ScF(OH)(H2O)4⁺ (aq), octahedral, singlet | B3LYP-D4/C-PCM with no outer waters | bond distance R(Sc–F): 1.923 angstrom | Sc–OH distance: 1.942 angstrom | shortest Sc–OH2 bond length: 2.199 angstrom | longest Sc–OH2 bond length: 2.256 angstrom